Simulation summary

Task: estimate the ωB97M-V//ωB97X-D3(BJ) result for bond cleavage in isolated BH⁻ to give B + H⁻ (remark: not checked against measurements; more diffuse functions might bind the anion more).
Answer: E_diss at 0 K 2.92 eV

Task: estimate the ωB97M-V//ωB97X-D3(BJ) result for the gas-phase dissociation SiH3(OPh)⁻ → SiH3 + OPh⁻ (remark: not checked against measurements; the ion is at best metastable).
Answer: E_diss at 0 K 1.00 eV